With PBEsol at r2SCAN's lattice, we obtain for the (O(N)–Si(Al)) defect complex in aluminum nitride (q = 0, point group Cs) an average distance between the defect O atom and 3 neighboring Al atoms of 1.801 Å and an average distance between the defect Si atom and 3 neighboring N atoms of 1.852 Å.